{"compound": "Fe6Co6NiPd", "space_group": "Amm2", "method": "PET-OMat-S (machine-learned potential)", "formation energy [eV/atom]": 0.0}
{"compound": "LiNbO3-type ZnSnO3", "space_group": "R3c, #161", "method": "LAK", "remark": "doubtful: it includes the strain energy of another functional's geometry", "formation energy [eV/atom]": -1.9}
{"compound": "Mg2Cd6TeSSe6", "space_group": "P1, #1", "method": "MACE-MPA-0 (machine-learned potential)", "formation energy [eV/atom]": -0.8}
{"compound": "tantalum gallium nitride Ta3Ga2N", "space_group": "P4132, #213", "method": "DFT (PBEsol)", "formation energy [eV/atom]": -0.6}
{"compound": "Hg2SiTe4", "space_group": "I-42m, #121", "method": "DFT (r2SCAN)", "formation energy [eV/atom]": -0.2}
{"compound": "Ti2Se3", "space_group": "R-3", "method": "PET-MAD-S 1.6 (machine-learned potential)", "formation energy [eV/atom]": -1.4}
{"compound": "Sr-Zn compound SrZn3", "space_group": "R-3m, #166", "method": "DFT (r2SCAN)", "formation energy [eV/atom]": -0.2}
{"compound": "La-Y-Zn-Ga compound LaYZn4Ga4", "space_group": "Cmmm, #65", "method": "DFT (r2SCAN)", "formation energy [eV/atom]": -0.5}
{"compound": "Rh2As2TeSe", "space_group": "P21", "method": "PET-OMAD-S (machine-learned potential)", "formation energy [eV/atom]": -0.5}
{"compound": "Al4B4P2Sb5As", "space_group": "P1, #1", "method": "DFT (r2SCAN)", "formation energy [eV/atom]": 0.1}
{"compound": "Y-V-Ir-Rh compound Y2VIrRh2", "space_group": "C2/m, #12", "method": "LAK", "remark": "doubtful: it includes the strain energy of another functional's geometry", "formation energy [eV/atom]": -0.8}
{"compound": "Ni6SiGe", "space_group": "Fm-3m", "method": "r²SCAN+rVV10", "remark": "doubtful: it includes the strain energy of another functional's geometry", "formation energy [eV/atom]": -0.4}